Calculations on Ba4Bi2O in I4mm with HSE06 + SOC yield an intrinsic carrier density at 300 K of 2.7e+14 per cm³, an intrinsic carrier density at 600 K of 1e+17 per cm³ and an intrinsic carrier density at 900 K of 1.1e+18 per cm³. Calculations on Ca2LaAgSe4 in P2/m with HSE06 + SOC yield an intrinsic carrier density at 900 K of 3.2e+15 per cm³. With r2SCAN + SOC, we obtain for BaIn2Te4 in Cccm (remark: The undoped crystal's own electrons and holes change the coefficient by 10 μV/K or more up to 10¹⁸ per cm³ at 900 K, and the second set's often at heavier doping and lower temperature too. Those values hang on the gap, and on giving electrons and holes the same relaxation time. r2SCAN usually makes a gap too narrow. HSE06 gives these bands a gap of 1.40 eV) an intrinsic carrier density at 600 K of 1.3e+15 per cm³ and an intrinsic carrier density at 900 K of 8.5e+16 per cm³. Calculations on SrIrP in P213 with HSE06 + SOC yield an intrinsic carrier density at 300 K of 1.3e+21 per cm³, an intrinsic carrier density at 600 K of 1.3e+21 per cm³ and an intrinsic carrier density at 900 K of 1.3e+21 per cm³.